[HSE06, corrected for spin-orbit coupling] trigonal Cs3Bi2I6Cl3 in P-3m1: computed band gap E_g = 2.0 eV [experiment: optical gap = 2.07 eV]
[LC-ωPBE] B1 BaTe, using the r2SCAN-rVV10 relaxed structure: computed band gap E_g = 6.6 eV